{"compound": "Sr6S5Te", "space_group": "C2/m", "method": "PET-OMAD-S (machine-learned potential)", "polycrystalline shear modulus in the Voigt-Reuss-Hill approximation [GPa]": 30.21, "E_VRH [GPa]": 75.08, "ν_H": 0.243, "aggregate compressional wave velocity V_P [km/s]": 4.713, "v_t (polycrystal) [km/s]": 2.747, "Θ_D (elastic) [K]": 298.3}
{"compound": "PbSn2Si", "space_group": "I-42d", "system": "uniaxial strain ε = +1% along [110]", "method": "r2SCAN", "average transverse strain [%]": -0.253}
{"compound": "ordered Mg0.2Zn0.8S0.8Se0.2", "space_group": "R3m", "method": "HSE06", "calculated lowest direct bandgap [eV]": 2.931}
{"compound": "SeAs2O6F2", "space_group": "P-3", "method": "SevenNet-l3i5+D3(BJ) (machine-learned potential)", "E_f [eV per atom]": -1.1}
{"compound": "Ti5TaC3N3", "space_group": "P4mm", "method": "LDA", "DOS near E_F (about ±0.4 eV) [states/eV per atom]": 0.323}
{"compound": "TiOsGa2", "space_group": "F-43m", "method": "r2SCAN", "E_f [eV per atom]": -0.3}
{"compound": "GaSc4C2Sb", "space_group": "P-6m2", "method": "PBEsol", "E_f [eV per atom]": -0.7}
{"compound": "NiRu3Si2", "space_group": "P-4m2", "method": "PET-OMat-S (machine-learned potential)", "lowest zone-centre optic mode frequency (negative when imaginary) [cm-1]": 124.9}
{"compound": "chalcostibite copper antimony disulfide", "space_group": "Pnma", "system": "uniaxial strain ε = +1% along [001]", "method": "GW (G₀W₀@r²SCAN)", "calculated lowest direct bandgap [eV]": 1.183, "expt.": "unstrained CuSbS2 (Pnma): smallest direct gap 1.6 eV (300 K, optical absorption)"}
{"compound": "CuY3N2S2", "space_group": "P-4m2", "method": "PBEsol", "lowest zone-centre optic mode frequency (negative when imaginary) [cm-1]": 42.78}
{"compound": "Ni3CoPdPt", "space_group": "R3m", "method": "PBEsol", "magnetic moment per atom [μB/atom]": 0.7}
{"compound": "Cu2SrO2", "space_group": "I4_1/amd", "method": "LDA", "E_f [eV per atom]": -1.6}
{"compound": "Ga2Se2Te", "space_group": "I4_1md", "system": "uniaxial strain ε = -0.5% along [001]", "method": "B3PW91", "calculated bandgap [eV]": 3.0}
{"compound": "Ba3La4O9", "space_group": "R-3", "method": "DD-r²SCANH", "calculated lowest direct bandgap [eV]": 5.297}
{"compound": "1T-hafnium disulfide", "system": "+1.5% biaxial strain parallel to (0001), zero out-of-plane strain", "method": "QSGW", "calculated lowest direct bandgap [eV]": 3.256}
{"compound": "Al3PdMg3Ge2", "space_group": "P-62m", "method": "r2SCAN", "DOS near E_F (about ±0.2 eV) [states/eV per atom]": 0.181}